Simulation summary

zinc blende SiC, C on the Si site adjacent to a B-on-Si substitution (CSi–BSi), 3C polytype, charge 0, spin 1/2, about Cs symmetry, nucleus: Si with 4 C at 1.88 to 1.92 Å, 4.32 Å from the atom with the most spin by DD-PBE0 on HSE06 geometries (remark: the isotropic part lacks core polarization) -> isotropic hyperfine interaction with the ²⁹Si nucleus -11.3 MHz, ²⁹Si anisotropic hyperfine parameter b (with A∥ = a + 2b) -1.93 MHz